Computed values

Q: What does MACE-MPA-0+D3(BJ) (machine-learned potential) give for Sr3HfGeO7 in I4mm?
A: The formation energy is -3.1 eV per atom.

Q: What does PBEsol give for MgMn₂PbO₆ in No. 146?
A: The formation energy is -1.8 eV per atom.